r²SCANh run on zinc-blende RuN, ISPIN = 1 finished: E_form = 0.18 eV per atom
PBE0 run on Cs3Pb4CuF12 (P2/m, no. 10) finished: E_form = -2.40 eV per atom
HSE06 hybrid DFT run on pyrochlore Lu2V2O7 finished: E_form = -3.12 eV per atom
r2SCAN meta-GGA run on Mg3HgB6O13 (Cmm2) finished: E_form = -2.52 eV per atom
r²SCAN+rVV10 run on NaAgAl2O4 (P-3m1, no. 164) finished: E_form = -2.53 eV per atom
r2SCAN meta-GGA run on LaPd5Hg2 (I4/mmm) finished: E_form = -0.49 eV per atom
r²SCAN+U run on Ba4Cu3O6(SeO3) (R3m) finished: E_form = -1.89 eV per atom
r²SCAN+rVV10 run on Sr2HgTe2 (P4/nmm, no. 129) finished: E_form = -1.55 eV per atom
r²SCAN+rVV10 run on AlV2Se4 (Fd-3m, no. 227) finished: E_form = -1.00 eV per atom
HSE06 hybrid DFT run on In8Ga3AlAs12 (I-4, no. 82) finished: E_form = -0.39 eV per atom
r2SCAN meta-GGA run on CrSiTeO8 (C2221, no. 20) finished: E_form = -1.74 eV per atom
r²SCAN+rVV10 run on InAlP2 (P41212) finished: E_form = -0.46 eV per atom
r²SCAN+rVV10 run on PtGeSe (Pca21, no. 29) finished: E_form = -0.62 eV per atom
r²SCAN+rVV10 run on Cs9SbTe3 (P4/mmm, no. 123) finished: E_form = -1.01 eV per atom
r2SCAN meta-GGA run on Ni2CoSi (P4/mmm, no. 123) finished: E_form = -0.33 eV per atom
r2SCAN meta-GGA run on TaNb2AuC2S (R3m, no. 160) finished: E_form = -0.69 eV per atom
HSE06 hybrid DFT run on AgMg6GaSe8 (Cm, no. 8) finished: E_form = -1.18 eV per atom
DFT (PBEsol) run on Ti2Te3 (Cm) finished: E_form = -0.75 eV per atom
r²SCAN+rVV10 run on Gd3IrTe2 (P21/m) finished: E_form = -1.33 eV per atom
r²SCAN+U run on Mg4InV3P16O48 (P-1, no. 2) finished: E_form = -2.52 eV per atom
r2SCAN meta-GGA run on Mg7Nb2O6N3 (P-3m1, no. 164) finished: E_form = -2.37 eV per atom
r2SCAN meta-GGA run on U4Zr5C9 (P-31m, no. 162) finished: E_form = -0.68 eV per atom
r²SCAN+rVV10 run on Ta32Se5S8 (C2/m, no. 12) finished: E_form = -0.54 eV per atom
r2SCAN meta-GGA run on Hf19C12Te5 (P2/m, no. 10) finished: E_form = -0.91 eV per atom